| Crystal | Theory | Result |
|---|---|---|
| S-doped Cu Σ17(410) grain boundary (interstitial positions 1 and 3 both occupied) | PET-MAD (a learned potential, grain ang: 16, relaxed ang: 12) | segregation energy normalized by the number of defects -1.04 eV; excess volume 1.49 Å |
| a Σ13(510) grain boundary in Cu with C in hole 1 and C for its roomy atom | PET-MAD (a learned potential, grain ang: 16, relaxed ang: 12) | segregation energy normalized by the number of defects -0.953 eV; specific grain-boundary energy -0.00827 J m⁻²; excess volume 0.804 Å |